{"formula": "SnPtS4", "sg": "I41md", "xc": "PET-MAD-S 1.6 (machine-learned potential)", "frequency of the lowest Γ-point optical mode (negative values denote imaginary frequencies) [1/cm]": -107.5}
{"formula": "TiSnPt₂S₈", "sg": "P2/m", "xc": "rVV10", "frequency of the lowest Γ-point optical mode (negative values denote imaginary frequencies) [1/cm]": -71.44}
{"formula": "CaOF", "sg": "C2/m", "xc": "SevenNet-0 (machine-learned potential)", "frequency of the lowest Γ-point optical mode (negative values denote imaginary frequencies) [1/cm]": 130.3}
{"formula": "Sn₆Ge₅C", "sg": "P3m1", "xc": "PET-MAD-S 1.6 (machine-learned potential)", "frequency of the lowest Γ-point optical mode (negative values denote imaginary frequencies) [1/cm]": 24.53}
{"formula": "Ba₂FeNi₃P₈", "sg": "P4̄m2", "xc": "SevenNet-l3i5 (machine-learned potential)", "frequency of the lowest Γ-point optical mode (negative values denote imaginary frequencies) [1/cm]": 60.12}
{"formula": "Al₄NP₂As", "sg": "Pmm2", "xc": "GFN1-xTB (tight binding)", "frequency of the lowest Γ-point optical mode (negative values denote imaginary frequencies) [1/cm]": 67.62}
{"formula": "Y₂InC", "sg": "P6₃/mmc", "xc": "PBEsol", "frequency of the lowest Γ-point optical mode (negative values denote imaginary frequencies) [1/cm]": 35.48}
{"formula": "Ag₂CuAl₅", "sg": "Cmmm", "xc": "EAM (force field)", "frequency of the lowest Γ-point optical mode (negative values denote imaginary frequencies) [1/cm]": 58.54}
{"formula": "YAuOTe", "sg": "Cmme", "xc": "SevenNet-l3i5 (machine-learned potential)", "frequency of the lowest Γ-point optical mode (negative values denote imaginary frequencies) [1/cm]": 21.33}
{"formula": "Hf₂MoGa₂", "sg": "P4/mbm", "xc": "PET-OMAD-S (machine-learned potential)", "frequency of the lowest Γ-point optical mode (negative values denote imaginary frequencies) [1/cm]": 39.38}
{"formula": "Al₈As₇Sb", "sg": "R3", "xc": "MACE-MPA-0+D3(BJ) (machine-learned potential)", "frequency of the lowest Γ-point optical mode (negative values denote imaginary frequencies) [1/cm]": 82.12}
{"formula": "COTe", "sg": "R3m", "xc": "r²SCAN+D3(BJ)", "frequency of the lowest Γ-point optical mode (negative values denote imaginary frequencies) [1/cm]": 77.83}
{"formula": "Hg₂Cd₅S₇", "sg": "I4̄m2", "xc": "PBEsol", "frequency of the lowest Γ-point optical mode (negative values denote imaginary frequencies) [1/cm]": 24.22}
{"formula": "TaRu₂Al₂Ge", "sg": "I4/mmm", "xc": "PBEsol", "frequency of the lowest Γ-point optical mode (negative values denote imaginary frequencies) [1/cm]": 67.03}
{"formula": "Cl", "sg": "Cmce", "case": "at 3 GPa", "xc": "LDA", "frequency of the lowest Γ-point optical mode (negative values denote imaginary frequencies) [1/cm]": 48.39}
{"formula": "Al5PtPd2", "sg": "I4/mmm", "xc": "PBEsol", "frequency of the lowest Γ-point optical mode (negative values denote imaginary frequencies) [1/cm]": 60.46}
{"formula": "NbS₂", "case": "ultrathin sheet", "xc": "PBEsol", "frequency of the lowest Γ-point optical mode (negative values denote imaginary frequencies) [1/cm]": 229.9}
{"formula": "Ti6CoCu", "sg": "I4/mmm", "xc": "PBEsol", "frequency of the lowest Γ-point optical mode (negative values denote imaginary frequencies) [1/cm]": 119.0}
{"formula": "CdGa₂SiO₆", "sg": "R3", "xc": "MACE-MPA-0 (machine-learned potential)", "frequency of the lowest Γ-point optical mode (negative values denote imaginary frequencies) [1/cm]": 49.13}
{"formula": "Ag₁₂Bi₃Sn", "sg": "P4/mmm", "xc": "PBEsol", "frequency of the lowest Γ-point optical mode (negative values denote imaginary frequencies) [1/cm]": 30.83}
{"formula": "Rh₂CoIn", "sg": "I4/mmm", "xc": "r2SCAN", "remark": "doubtful: the cell isn't fully relaxed", "frequency of the lowest Γ-point optical mode (negative values denote imaginary frequencies) [1/cm]": 166.8}
{"formula": "Zr₆RuS", "sg": "P1̄", "xc": "PBEsol", "frequency of the lowest Γ-point optical mode (negative values denote imaginary frequencies) [1/cm]": 69.59}
{"formula": "Ta₂NbSiC₄", "sg": "P3m1", "xc": "PBEsol", "frequency of the lowest Γ-point optical mode (negative values denote imaginary frequencies) [1/cm]": 66.54}
{"formula": "LiRhSe₂", "sg": "R3̄m", "xc": "MACE-MPA-0 (machine-learned potential)", "frequency of the lowest Γ-point optical mode (negative values denote imaginary frequencies) [1/cm]": 132.6}